Simulation summary

Compound	Symmetry	Case	Functional	Computed lowest direct bandgap [eV]	measured
copper zinc tin selenide (Cu2ZnSnSe4)	I-42m, tetragonal	-	HSE06+D3	0.80	Cu2ZnSnSe4 (tetragonal, I-4): band gap = 1.0 eV
Tl3CuNb2Se12	P2_1/c, monoclinic	-	r²SCANh	1.77	-
K3Cr2P3S12	P21/c	on the r2SCAN+rVV10 structure	B3LYP	3.49	-
SrGa2S4	Fddd	on the r2SCAN structure	DD-r²SCANH with spin-orbit coupling	4.62	-